Compound  Space group  Case  Functional  Remark  Surface energy γ [J m⁻²]
yttrium hypocarbide(001)  Fd-3m  5.1 Å film  GGA-PBEsol  -  0.97
dilithium peroxide(010)  Pnma  9.8 Å film  r²SCAN+rVV10  -  0.90
ErTiSi (erbium titanium silicide)  P4/nmm  (100) surface plane, 4.0 Å film  r2SCAN meta-GGA  doubtful  1.16
PdPtGe (palladium platinum germanide)  P6_3mc  (10-10) surface plane, 3.5 Å film  HSE06 hybrid DFT  doubtful: it includes the strain energy of another functional's geometry  1.55
Ru-Rh compound Ru5Rh  C2/m  (100) surface plane, 9.4 Å film  DFT-LDA  doubtful: it includes the strain energy of another functional's geometry  3.73
MgRhZn  I4/mmm  (001) surface, 13.6 Å film  GGA-PBEsol  -  0.85
ilmenite-type cobalt metatitanate(0001)  -  13.8 Å film  GGA-PBEsol  -  0.91
Cs2SrPb2Se4 (cesium strontium lead selenide)  C2/m  (100) surface plane, 8.3 Å film  r²SCAN+rVV10  doubtful: it includes the strain energy of another functional's geometry  0.23
orthorhombic lanthanum titanium trioxide(100)  -  11.2 Å film  MACE-MPA-0 (machine-learned potential)  -  0.98
In2Te (indium telluride)  P-3m1  (0001) surface plane, 5.5 Å film  GGA-PBEsol  -  0.36
CsCrTe2 (cesium chromium telluride)  R-3m  (11-20) surface plane, 4.1 Å film  HSE06 hybrid DFT  doubtful: it includes the strain energy of another functional's geometry  0.21
Nb4CoAs  P4/mcc  (101) surface, 3.9 Å film  vdW-DF-C09  doubtful: it includes the strain energy of another functional's geometry  2.44